Calculated properties

Formula & Symmetry & Method & Remark & Mixing enthalpy with respect to P4/mmm Ru$_{3}$ZnSi$_{2}$ and P4/mmm Ru$_{3}$ZnGe$_{2}$ [meV/atom] \\
\hline
tetragonal ZnRu$_{3}$SiGe & I4/mmm & HSE06 & doubtful: the cell and its end members may not have kept one structure & 15.36 \\